formula, symmetry, system, theory, result, experiment
NaMgCoF5, Cm, -, DFT-PBE, D_calc 2.92 g/cm^3; signed distance to the hull of all other phases (positive above) 77 meV per atom; E_coh per atom 4.26 eV atom⁻¹, -
monoclinic NaPtCrO4, P21/m, -, r²SCAN+U, D_calc 6.33 g/cm^3; signed distance to the hull of all other phases (positive above) 16 meV per atom, -
monoclinic Cs2BaTe2, C2/c, -, DFT-r2SCAN, D_calc 3.57 g/cm^3; signed distance to the hull of all other phases (positive above) 110 meV per atom; E_coh per atom 3.07 eV atom⁻¹, -
K3Tl2Bi3, Cmcm, -, r²SCAN+rVV10, D_calc 6.63 g/cm^3; E_coh per atom 2.22 eV atom⁻¹; total DOS at the Fermi energy 0.397 per eV per atom, -
triclinic HgPt2I6, P-1, -, r²SCAN+rVV10, D_calc 7.16 g/cm^3; signed distance to the hull of all other phases (positive above) 34 meV per atom; E_coh per atom 2.60 eV atom⁻¹, -
cubic Cs2AgWBr6, Fm-3m, -, r²SCAN+rVV10, D_calc 5.45 g/cm^3; signed distance to the hull of all other phases (positive above) 59 meV per atom; E_coh per atom 3.33 eV atom⁻¹, -
tetragonal CaPtZn4Si2, P4/mmm, -, DFT-r2SCAN, D_calc 6.52 g/cm^3; signed distance to the hull of all other phases (positive above) 97 meV per atom; E_coh per atom 3.25 eV atom⁻¹; total DOS at the Fermi energy 0.26 per eV per atom, -
hexagonal Mn2ReN3, P63/mmc, -, DFT-PBE, D_calc 9.06 g/cm^3; signed distance to the hull of all other phases (positive above) 53 meV per atom; E_coh per atom 5.40 eV atom⁻¹; total DOS at the Fermi energy 0.07 per eV per atom, -
triclinic CoHfF6, P-1, -, r²SCAN+U, D_calc 4.95 g/cm^3; signed distance to the hull of all other phases (positive above) 15 meV per atom, -
orthorhombic Re5MnB2, Amm2, spin-restricted, DFT-r2SCAN, D_calc 17.64 g/cm^3; E_coh per atom 6.82 eV atom⁻¹; total DOS at the Fermi energy 0.59 per eV per atom, -
LiAsF6, Fm-3m, -, DFT-PBE, D_calc 2.87 g/cm^3; signed distance to the hull of all other phases (positive above) 5 meV per atom; E_coh per atom 3.80 eV atom⁻¹, -
spinel cobalt chromite, -, -, r²SCAN+rVV10, D_calc 5.29 g/cm^3; signed distance to the hull of all other phases (positive above) -34 meV per atom; E_coh per atom 5.58 eV atom⁻¹, density 5.14 g/cm³ (298 K)